Task: estimate the B3LYP-D4/C-PCM with no outer waters result for [Y(C$_2$O$_4$)(OH)(H$_2$O)$_5$]⁰(aq) (dodecahedral, singlet, ligand bound by 2 carboxyl O; ligand, in any protonation state: oxalate).
Answer: bond distance d(O–H) for the H with the most positive atomic charge 0.970 angstrom, zero-point energy correction 412.7 kJ mol⁻¹ and coordination number of yttrium 8

Q: What does binary-encounter-Bethe (BEB) theory on G0W0 levels//ωB97X-D3(BJ) give for gaseous SbOBr (name: bromooxoantimony) (remark: not checked against measurements)?
A: The Maxwellian electron-impact ionization rate coefficient at T$_e$ = 2 eV is 3.1e-16 m³/s, the Maxwellian electron-impact ionization rate coefficient at T$_e$ = 3 eV is 2.6e-15 m³/s, the Maxwellian electron-impact ionization rate coefficient at T$_e$ = 5 eV is 1.6e-14 m³/s and the Maxwellian electron-impact ionization rate coefficient at T$_e$ = 10 eV is 7.9e-14 m³/s.

Q: What does r²SCAN give for the F$_{\mathrm{O}}$–Ga$_{\mathrm{Al}}$ complex in theta-Al$_2$O$_3$ (global-minimum configuration found for each charge state) (remark: not checked against measurements)?
A: The P$_{min}$ (q = -1, E$_F$ at VBM), lowest principal value of the elastic dipole tensor P$_{ij}$ (P > 0 for expansion) is 6.6 eV, the intermediate principal component of the defect elastic dipole in charge state -1, Fermi energy at the valence-band maximum, positive for a defect that expands the host is 9.2 eV and the most positive principal value of the elastic dipole tensor for charge state -1, Fermi level pinned at the VBM (positive for an expansive defect) is 12.3 eV.

Task: estimate the rev-vdW-DF2 result for C adatom on Ir(111) precovered with 3.9 N atoms per nm² (lateral cell area: 1.03 nm²).
Answer: net Bader charge of the adsorbate -0.44 e, change in surface work function after adsorption 0.12 eV and highest adsorbate normal-mode frequency (harmonic approximation) 608 cm⁻¹

Q: What does PBEsol ΔSCF on r2SCAN geometries give for the Ge$_{\mathrm{Ga}}$–Zn$_{\mathrm{Ga}}$ complex in β-Ga$_2$O$_3$ (charge 0, on the Ga site with 4 O at 1.84 to 1.87 Å, atom: Ge with 4 O at 1.74 to 1.79 Å, part of the defect) (remark: such values missed their lab check)?
A: The ΔE$_B$(Ge 2p) relative to Ge_Ga (q = +1) is -0.51 eV.

Q: What does PBE0-D3(BJ)//ωB97X-D3(BJ) give for the Ru(OH)$_2$F$_3$···H$_2$O precursor complex on the gas-phase protolysis pathway to Ru(OH)$_3$F$_2$ + HF (calculated as a doublet) (remark: not checked against measurements)?
A: The H$_{rel}$ (298 K, separated reactants as zero) is -53.9 kJ mol⁻¹.

Q: What does DD-r2SCAN give for the v$_{\mathrm{Si}}$ defect in ZrSiO$_4$ (I4$_1$/amd) (total spin moment of 2 μB in the 0 charge state and 1 μB in the -1 charge state) (remark: the same atoms are lower as another defect)?
A: The configuration-coordinate difference ΔQ between the q = 0 and q = -1 equilibrium geometries is 2.63 amu^½ Å and the peak atomic displacement for the 0/-1 charge-state pair is 0.34 angstrom.

Task: estimate the r2SCAN + harmonic transition-state theory result for migration of the N interstitial in Mo$_2$C (Pbcn) (N on the C site with that atom kicked out in the ground state, along the fastest diffusion direction, [001], at 1 bar N$_2$, assuming a dilute solution and no compound formation) (remark: not checked against measurements; the lowest interstitial has a host atom off its site, which may take a high barrier to reach; in the undisturbed crystal it would dissolve less, bind to vacancies more strongly and perhaps move faster; one saddle of the network is mostly a move of host atoms, with an assumed prefactor; reaching this path from the most stable site may cost more).
Answer: log₁₀ of the permeability Φ (atoms m⁻¹ s⁻¹) at 100 °C -11.1, log₁₀ of the permeability Φ (atoms m⁻¹ s⁻¹) at 400 °C 1.8 and log₁₀ of the permeability Φ (atoms m⁻¹ s⁻¹) at 800 °C 7.9

Task: estimate the HSE result for the Rh$_{\mathrm{Pb}}$ defect in tetragonal PbTiO$_3$.
Answer: ZPL of the conduction-band-to-defect transition (initial charge state 0) 1.69 eV, structural relaxation energy after a defect of charge 0 captures an electron 0.60 eV, average phonon energy for electron capture in charge state 0 56 meV, lower bound on the Huang–Rhys factor S for electron capture in charge state 0 10.7, classical nonradiative multiphonon (NMP) barrier for electron capture in charge state 0 0.50 eV and peak photon energy emitted if electron capture by the 0 charge state is radiative 1.09 eV

Task: estimate the HSE result for a Ga vacancy near the interface of HfO2 on GaN(0001) (1.6 Å into the GaN from interface 2, the N face, (000-1), of GaN against HfO2, at a site bonded to 4 N) (remark: one site in one model; this method missed its lab check).
Answer: A$_{iso}$(14N) of the atom with the highest spin population, q = 0 22.7 MHz

Q: What does CCSD(T) with measured sublimation enthalpies give for the reaction Zn(C2H5)2(g) + 1/4 [CuCl]4(g) → Cu(s) + Zn(C2H5)Cl(g) + 1/2 C2H4(g) + 1/2 C2H6(g)?
A: The enthalpy of reaction at 298 K is -0.74 eV.

Q: What does DD-PBE0 on HSE06 geometries give for F on O's site next to Y on Hf's site in monoclinic HfO2 (P21/c) (charge -1, spin 1/2, on the O site with 3 Hf at a mean 2.08 Å, about C1 symmetry, nucleus: Hf with 7 O at 2.05 to 2.24 Å, 3.37 Å from the atom with the most spin)?
A: The integrated spin magnetization in the atom's Voronoi volume is 0.029 electrons.